## HfTi3Si4 (space group P21/m), P21/m order with 40% unlike pairs
DFT (PBEsol) results
calculated band-gap energy: 0.00 eV

## Sn2Ge2P2IBr, sheet
HSE06+D3(BJ) results
calculated band-gap energy: 1.35 eV